formula, system, method, remark, nuclear quadrupole interaction constant C_Q(¹¹⁵In) [MHz]
a-InGaZnO4, "In atom (bonded to 5 O; 2.94 Å from the defect) at an O vacancy (charge 0; the missing O was bonded to 2 Ga and 1 Zn; nearest metals Ga at 1.4 Å, Ga at 1.5 Å, Zn at 2.8 Å, In at 2.9 Å and In at 3.4 Å)", LAK on r2SCAN geometries, "such values missed their lab check, which had only other elements; a learned potential made the glass; includes a lasting rearrangement of the glass", -221